Mo2W3Nb4 in P-3m1, (10-10) surface plane, 11.7 Å slab by r2SCAN => work function 3.9 eV
CuCo4Se8 in F-43m, (001) surface plane, 14.6 Å slab by HSE06 => work function 5.9 eV
PdCoCaGe2 in I-4m2, (100) surface plane, 8.1 Å slab by HSE06 (remark: doubtful) => work function 4.0 eV
BiSn3Cu2Au2 in P3m1, (11-20) surface plane, 6.4 Å slab by HSE06 => work function 4.3 eV
SrAu3 in R-3m, (11-20) surface, 9.3 Å film by HSE06 (remark: doubtful) => work function 4.1 eV
Ga3VHf4 in I4/mcm, (100) surface plane, 10.4 Å slab by r2SCAN => work function 4.0 eV
Cu2AgPt in P4/mmm, (110) surface plane, 7.9 Å slab by HISS (remark: doubtful) => work function 4.6 eV
In2Zr in I41/amd, (001) surface plane, 20.3 Å slab by r2SCAN => work function 3.8 eV
Ti5VGa6 in Immm, (001) surface, 17.5 Å film by BEEF-vdW => work function 4.2 eV
plutonium oxybromide in P4/nmm, (100) surface plane, 6.1 Å slab by r2SCAN (remark: doubtful) => work function 3.1 eV
SrAgBi in P4/nmm, (001) surface, 22.5 Å film by PBEsol => work function 2.4 eV
ordered LaGa0.8Al0.2 in P4/mmm, (101) surface plane, 3.6 Å slab by r2SCAN+SOC => work function 3.0 eV
Cd2Th in P6/mmm, (10-11) surface plane, 13.3 Å slab by r2SCAN => work function 3.6 eV
Mg2Rh in I4/mmm, (110) surface, 8.9 Å film by v2-sregTM => work function 4.1 eV
ScNb2Si2 in P4/mbm, (100) surface, 10.3 Å film by HSE06 => work function 3.8 eV
TiTe4, (110)-oriented slab, approximately 14 Å thick, with S on the outermost Te sites by PBEsol => work function 4.8 eV
Zn2Cu4Y3 in C2/m, (010) surface plane, 4.3 Å slab by HSE06 => work function 2.7 eV
ordered In0.5Ga0.5Se0.5Te0.5, Bi substitutional on Se (Bi_{Se}) in a sheet, 1 in every 9 substituted by PBEsol+D3(BJ) (remark: doubtful) => work function 5.4 eV
Ti6CSb2 in Fm-3m, (101) surface plane, 14.3 Å slab by BEEF-vdW => work function 4.1 eV
Pd2Ga2Al in P-3m1, (11-20) surface, 8.4 Å film by r2SCAN => work function 4.7 eV
AuCuLaGe2 in I-4m2, (100) surface plane, 10.7 Å slab by HSE06 => work function 4.0 eV
Ni4Co4Fe in I4/mmm, (001) surface plane, 6.9 Å slab by rev-vdW-DF2 => work function 5.0 eV
Nb2CSb in R-3m, (11-20) surface, 11.4 Å film by BLYP => work function 3.5 eV
Sc5RuPd4 in P4/mmm, (110) surface, 4.6 Å film by PBEsol => work function 3.6 eV